Computed values

the elementary step SiClF* + * → SiCl* + F* on Mo5Si3(110) with Si termination was studied in harmonic transition-state theory on optB88-vdW//rev-vdW-DF2 (remark: the same calculation in rev-vdW-DF2 missed its lab check on barriers), where its log10 k_fwd (s⁻¹) at 200 °C equals 3.2, its log10 k_fwd (s⁻¹) at 300 °C equals 4.8, its log10 k_fwd (s⁻¹) at 400 °C equals 5.9 and its 300 °C reverse rate constant per site at unit coverages, log10(k/s⁻¹) equals 8.3.